First-principles data

Compound; Symmetry; Case; Functional; Remark; Result
FeCoIn; I4mm; -; BEEF-vdW; -; "DOS near EF (about ±0.2 eV) 0.754 states/eV per atom; average Fermi velocity 3.472 10⁵ m/s; spin polarization P close to the Fermi level -55.15 %; maximum local spin moment 2.640 μ_B"
monoclinic Sn2MnSe3S3; Cm; -; rVV10; -; average Sn-site bond length (6 nearest neighbors) 2.669 Å
monoclinic C2H4Sb4; Cc; at 3 GPa; rVV10; -; average volume per atom 16.5 Å3/atom
hexagonal Ga2AlB3N6; P-62m; -; HSE06+D3; -; electron band mass 0.88 m_0
cubic MgTaRu2 intermetallic; Fm-3m; -; N12; -; formation energy from the elements -0.32 eV per atom
B20 CoSi; P213; +3% biaxial strain in the (110) plane, other dimensions held; r²SCAN; -; "strain energy per atom 30.89 meV per atom; mean in-plane stress (negative in compression) 14.67 GPa"
hexagonal Ti6FeGa2 intermetallic; P-62m; -; r²SCAN; -; "crystallographic density Dx 5.634 g/cm³; average nearest-neighbor distance ⟨dNN⟩ 2.579 Å; cell length a 7.326 Å; c-axis length 3.060 Å; average Fe-site bond length (6 nearest neighbors) 2.393 Å"
orthorhombic AsNiO3; Pnma; -; r²SCAN; not the ground state; "DOS near EF (about ±0.4 eV) 0.273 states/eV per atom; spin polarization P close to the Fermi level -4.68 %; maximum local spin moment 1.587 μ_B"
HfZrVS6; Cm; spins alternating (010) planes; rVV10; -; average volume per atom 21.4 Å3/atom
monoclinic Si5C2Sn3; Cm; under uniaxial strain of +1% in the [010] direction; r²SCAN; -; DOS near EF (about ±0.2 eV) 0.202 states/eV per atom
cubic NaZnPbSb (sodium zinc lead antimonide); F-43m; -; LAK; -; average volume per atom 29.4 Å3/atom
tetragonal Pt4GeSi; P4/mmm; -; r²SCAN; -; formation energy from the elements -0.60 eV per atom
tetragonal BaYPdNiO5; P4mm; -; PET-OMat-S (machine-learned potential); -; lowest Γ-point phonon frequency excluding acoustic modes (imaginary reported as negative) 65.60 1/cm
InSe (indium monoselenide); -; isolated sheet; PBEsol; without LO-TO splitting; top zone-centre optical mode 226 1/cm
tetragonal CaPbTi2O6 (calcium lead titanium oxide); P4mm; -; r2SCAN0; -; calculated band gap Eg 4.30 eV
In3Ga2As2Sb3; Cm; -; PET-OMAD-S (machine-learned potential); -; average volume per atom 29.5 Å3/atom